DFT results

r2SCAN+D3(BJ) predicts that a neutral Pd-on-Si antisite in Pd8Si2S (space group P-1) (33-atom cell, from the pure elements) (remark: doubtful: it includes the strain energy of another functional's geometry) has a defect formation energy of 2.9 eV.

rev-vdW-DF2 predicts that a neutral Ru-on-Ti antisite (next to 1 Al, 8 Ru and 5 Ti) in Ti5Ru8Al3 (space group P2/m) (32-atom cell, from the pure elements) (remark: doubtful: it includes the strain energy of another functional's geometry) has a defect formation energy of 2.7 eV.

SG4 predicts that the neutral hydrogen interstitial (H_i) in rhombohedral Al4Hf2ZrC6 (space group R-3m) (52-atom supercell, referenced to the pure elements) (remark: doubtful: it includes the strain energy of another functional's geometry) has a defect formation energy of -0.2 eV.

optB88-vdW gives a neutral aluminum antisite on the platinum site (Al_Pt) in hexagonal Ca2PtAl3 (space group P6_3/mmc) (36-atom supercell, referenced to the pure elements) (remark: doubtful: it includes the strain energy of another functional's geometry) a defect formation energy of 2.2 eV.